Simulation summary

1. dried a-SiO2 slab with a free OH coverage of 1.4 nm⁻² and strained Si exposed at the surface, O atom (in C2F3O2; bonded to C) of reacted CF3COOH (split into C2F3O2 (on Si) and H (on O)), adsorbate coverage of 0.69 per nm²: HSE06 ΔSCF on r2SCAN+rVV10 geometries (remark: its lab check passed, but had no case like this; one small patch, and a learned potential made the glass; the surface is metastable, as it has a lower form; other products may be lower) O 1s core-electron binding energy (CEBE) from the adsorbate-free substrate's vacuum level on a scale anchored to one measured line 538.88 eV, O 1s binding energy shift relative to the substrate peak 0.72 eV
2. hydroxylated monoclinic HfO2 (-111) facet with 2.3 terminal OH and 2.3 μ-OH groups per nm², surface O atom (bonded to 2 Hf, and to Zr of the adsorbate; accepting an H bond from O; 0.7 Å below the adsorbate-free surface's top heavy atom) beside reacted ZrCl4 (split into Cl3Zr (on Hf and O) and Cl (on Hf)), adsorbate coverage of 0.76 per nm²: r2SCAN ΔSCF on r2SCAN+rVV10 geometries (remark: its lab check passed, but had no case like this; other products may be lower) O 1s core-electron binding energy (CEBE) from the adsorbate-free substrate's vacuum level on a scale anchored to one measured line 535.52 eV, O 1s binding energy shift relative to the substrate peak 0.31 eV, O 1s core-level shift excluding final-state screening, relative to the same line of the substrate 0.25 eV, final-state contribution to the O 1s core-level shift relative to the substrate peak 0.06 eV
3. fluorinated α-Al2O3(1-102), with 8.2 terminal F and 8.2 bridging F per nm², surface O atom (bonded to 4 Al; 2.4 Å below the surface's top heavy atom; one of 10 alike): r2SCAN ΔSCF on r2SCAN+rVV10 geometries (remark: its lab check passed, but had no case like this; the surface is metastable, as it has a lower form) oxygen 1s ionisation energy referred to the vacuum level and calibrated against one measured line 541.37 eV, O 1s binding energy shift relative to the substrate peak 0.21 eV, O 1s core-level shift excluding final-state screening, relative to the same line of the substrate -0.01 eV, final-state contribution to the O 1s core-level shift relative to the substrate peak 0.22 eV